BiInCsH (space group P3m1), (0001)-plane biaxial strain: -1%; vdW-DF-cx (remark: doubtful: the gap is so narrow that the bands may be crossed or inverted); computed direct band gap: 0.051 eV
TiW$_4$Nb$_2$Ta (space group R-3m); HSE12s; V/N: 16.5 Å3/atom
CdGeGa2O5 (space group P3m1); TASK; hole effective mass m$_h$* harmonically averaged over directions: 1.556 m_0
CoZr$_4$Si$_4$ (space group C2/m); r2SCAN meta-GGA; V/N: 16.6 Å3/atom
Ba$_3$SSe$_2$ (space group Immm), [001]–[100] shear strain: +4.5%; HSE06 hybrid DFT; mean distance to the closest neighbouring atom: 3.182 Å; smallest first-neighbour distance of selenium: 3.217 Å; longest Se–X distance (X = first-shell neighbor): 3.399 Å
Sc2CF2 (space group R-3m), +2.25% shear strain between [11-20] and [0001]; rev-vdW-DF2; E$_{strain}$: 0.224 meV atom⁻¹; shearing stress: 0.210 GPa
hexagonal AlPdGd; DFT (PBEsol); v$_t$ (polycrystal): 2.019 km s⁻¹; Debye temperature Θ$_D$ from the average sound velocity: 250.3 K
Al$_4$Ga$_3$P$_6$As (space group R3m), (0001)-plane biaxial strain: +1.2%; r2SCAN meta-GGA; V/N: 21.1 Å3/atom
AlInCaSe$_4$ (space group I-4), (100)-plane biaxial strain: +2%; r2SCAN meta-GGA; hole effective mass m$_h$* harmonically averaged over directions: 1.198 m_0; E$_{strain}$: 2.622 meV atom⁻¹; average in-plane stress (tensile positive): 0.738 GPa
CrAgLiO$_4$ (space group I-4), [001] axis strained uniaxially by +3.6%; SG4; 50th-percentile optical transition energy: 4.292 eV; E$_{strain}$: 1.384 meV atom⁻¹; longitudinal stress in uniaxial tension (+) or compression (−): 0.901 GPa
Sr$_{10}$N$_4$SeS$_3$ (space group P1), (010)-plane biaxial strain: -1%; HSE03; computed VBM–CBM gap: 1.45 eV
NaCl-type neptunium nitride; DFT (PBEsol); Debye temperature Θ$_D$ from the average sound velocity: 334.7 K
CdCu$_2$SiS$_4$ (space group Pmn2$_1$), P = 2.5 GPa; HSE12; computed VBM–CBM gap: 2.88 eV; vs measured: CdCu2SiS4 (wurtz-stannite, Pmn21) at ambient pressure: band gap = 2.45 eV (300 K, indirect)
PbCl$_2$F (space group I4/mmm); MS-PBEl; formation energy: -1.11 eV atom⁻¹
V$_2$MnS$_6$ (space group C2/m); MS0 (remark: doubtful); magnetization M: 0.08 Bohr magnetons per atom
Al$_2$CuAgS$_4$ (space group I-42m), P = 5 GPa; SOGGA; V/N: 18.1 Å3/atom
KPN2 (space group Fd-3m); mBEEF; electron effective mass: 0.49 m_0
Zn$_2$AgMgTe$_4$ (space group Ama2); r2SCAN meta-GGA; density: 5.264 g/cc; mean distance to the closest neighbouring atom: 2.667 Å; unit-cell parameter a: 8.754 Å; unit-cell edge length b: 8.936 Å; unit cell dimension c: 12.47 Å; ⟨d⟩ from the Te site to its 4 NNs: 2.707 Å
AgRbCs$_4$O$_2$Se (space group P4/mmm); SOGGA11; formation energy: -0.55 eV atom⁻¹
Sb$_2$STe$_2$ (space group P2/m), uniaxial ε_[010] = +2%, ε$_⊥$ = 0; B3PW91; strong optical absorption onset E$_{onset}$ at 10 μm⁻¹: 1.505 eV; R at 589 nm: 59.95 %; refractive index at 589 nm: 6.226; extinction coefficient k at 589 nm: 3.158; refractive index at 193 nm: 0.997; extinction coefficient k at 193 nm: 1.790
Sn$_2$TiSc$_3$N$_2$ (space group P3m1), (0001)-plane biaxial strain: -1.6%; SevenNet-l3i5 (machine-learned potential); E$_{strain}$: 5.672 meV atom⁻¹; average in-plane stress (tensile positive): -3.464 GPa
CaIrPb2 (space group Cmcm); SG4; DOS within ~0.2 eV of E$_F$: 0.521 states/eV per atom
UCuP2 (space group P4/nmm); HISS; DOS within ~0.2 eV of E$_F$: 0.194 states/eV per atom; degree of spin polarisation around E$_F$: 21.04 %; maximum local spin moment: 1.888 μB
Fe$_3$VTa$_2$ (space group R-3m), (0001)-plane biaxial strain: +1.5%; SevenNet-0 (machine-learned potential); V/N: 13.6 Å3/atom